First-principles data

According to PBEsol ΔSCF on r²SCAN+rVV10 geometries, a Hf atom (in Cl2Hf; bonded to 2 Cl, and to 4 O of the surface) of the adsorbed product of the step O-H* + O-HfCl3* → (O)2HfCl2* + HCl (earlier: HfCl4 binds at O-H and loses Cl as HCl) on HfO2 (amorphous, 6.7 surface OH per nm²) (θ = 0.84 nm⁻²) (remark: its lab check passed, but had no case like this; one small patch, and a learned potential made the glass; its calibration, in a metal, may not carry over; the product may have lower forms; less sure for a transition metal in a compound) has an E_B(Hf 4f7/2) (adsorbate-free surface E_vac = 0, calibrated to one experimental line) of 20.64 eV.